Calculated properties

The recoil ejection of AsH from the surface of GaAs(110) with OH on all top-layer Ga sites and H on all top-layer As sites, one per site (recoil group: whole AsH, direction: outward normal, As-Ga bonds to surface: 3, depth of group's As below highest atom: 2.08 Å, cell: 1.35 nm², temperature: 0 K) was studied in r²SCAN molecular dynamics (remark: not checked against measurements), where its outward E_kin of AsH after escape (estimate for 8.669 eV recoil) equals 0.84 eV and its outward E_kin of AsH after escape (estimate for 9.712 eV recoil) equals 1.93 eV.